Computed values

formula  system  functional  remark  core-level N 1s binding-energy shift (relative to the same site in the perfect crystal) [eV]  core-level N 1s binding-energy shift (relative to the mean over N's sites in the perfect crystal) [eV]
β-silicon nitride  titanium–carbon complex (Ti_Si–C_N), charge -1, on the N site with 3 Si at 1.73 to 1.74 Å, atom: N with 2 Si at 1.68 to 1.69 Å and 1 Ti at 1.91 Å, 1.9 Å from the defect  PBEsol ΔSCF on r2SCAN geometries  such values missed their lab check  -1.36  -1.65